DFT results

compound & symmetry & functional & calculated density [g cm⁻³] & density of states at the Fermi level [per eV per atom] \\
\hline
InCo & P6/mmm & revTPSS & 8.55 & 0.77 \\